{"formula": "BPSG with an atomic ratio B:P:Si = 3:2:14 (modeled as Si28B6P4O75)", "case": "reaction P-O + HBr → P-Br + H-O of one molecule with one P-O bond, at one 1.56 Å bond picked as typical, with the attacked P bonded to 4 O, and the leaving O to 1 P and 1 Si at an angle of 143° to the bond, before the molecule comes", "xc": "r2SCAN+rVV10", "remark": "the glass is a bond-switching model", "net Bader charge of the phosphorus atom under attack [e]": 3.77, "net atomic charge of the leaving O from Bader analysis [e]": -1.62}